[ωB97X-D3(BJ)] reactant complex of the gas-phase abstraction Ni(dmap)2 + OH → Ni(CH3N(CH3)CH2C(CH3)O)(dmap) + H2O, doublet; dmap: 1-dimethylamino-2-propoxide: C-H distance (bond that the reaction breaks) = 1.11 Å, C-H Mayer bond order (bond that the reaction breaks) = 0.90, O-H distance (bond that the reaction forms) = 2.54 Å, O-H Mayer bond order (bond that the reaction forms) = 0.00